Computed values

- CrAg₈ in No. 139: DFT (PBEsol) lowest optical phonon frequency at Γ (imaginary shown as negative) 94.81 cm-1
- In₄AuSb₅ in No. 44: SCAN+rVV10 calculated E_gap 0.0 eV
- NiPt₂Au₉ in No. 12, +3% equibiaxial strain in (001): r2SCAN meta-GGA lattice constant a 5.107 angstrom, length of lattice vector b 8.841 angstrom, lattice constant c 9.160 angstrom, ρ 18.16 g cm⁻³, average nearest-neighbor distance 2.774 angstrom, d_min(Ni–first shell) 2.729 angstrom
- BeCd₂SSe₂ in No. 156: PET-MAD-S 1.6 (machine-learned potential) lowest optical phonon frequency at Γ (imaginary shown as negative) -196.6 cm-1
- Mg₃BeP₂N₆ in No. 1: r2SCAN meta-GGA formation energy -1.2 eV per atom
- Ag₂ZnSnTe₄ in No. 82, +2.25% biaxial (001) strain at constant perpendicular cell length: DFT (PBEsol) energy difference ΔE with respect to the unstrained lattice 9.293 meV per atom, ⟨σ∥⟩ (tension positive) 2.023 GPa
- Zr₆C₂O in No. 162: HSE12s calculated E_gap 0.0 eV
- WNbMo3 in R3m: vdW-DF-cx formation energy -0.1 eV per atom
- Ga2Al2BP5 in R3m: DFT-LDA formation energy -0.3 eV per atom
- InSnSb in No. 216, in the unit cell of InSnBi: r2SCAN meta-GGA average DOS within approximately ±0.2 eV of the Fermi level 0.403 states/eV per atom, average band velocity magnitude at EF 6.241 10⁵ m/s
- ZrCu2Ga in Fm-3m: DFT (PBEsol) average DOS within approximately ±0.2 eV of the Fermi level 0.294 states/eV per atom, average band velocity magnitude at EF 7.504 10⁵ m/s
- AuInTeSe in No. 1: r2SCAN meta-GGA average bond length from Se to its 3 closest atoms 2.621 angstrom
- InGa₄P₅ in No. 82: PET-OMAD-S (machine-learned potential) (remark: without LO-TO splitting) maximum zone-center phonon frequency (no LO-TO splitting) 367 cm-1
- Ca₂GeO₄ (calcium orthogermanate) in No. 70: r2SCAN meta-GGA formation energy -2.8 eV per atom
- BeZn4Se3Te2 in Imm2: r2SCAN meta-GGA (remark: without LO-TO splitting) maximum zone-center phonon frequency (no LO-TO splitting) 481 cm-1
- CaLu₂SbN in No. 123: PET-MAD-S 1.6 (machine-learned potential) cell volume per atom 21 Å³/atom